According to r2SCAN+rVV10, the reaction O-H* + RuO4 → O-RuO3(OH)* at a full inhibitor layer of (dimethylamino)trimethylsilane (bound by SiMe3(NMe2) + H* → SiC3H9* + C2H7N; 2.8 per nm²) on amorphous SiO2 with 4.1 OH per nm² (1.45 nm² cell) (remark: one patch of a glass that a learned potential made; the slab has a lower form) has a reacting H-O distance at the transition state (shorter of two) of 1.10 Å, a reacting H-O distance at the transition state (longer of two) of 1.37 Å and a reacting Ru-O distance at the transition state of 2.19 Å.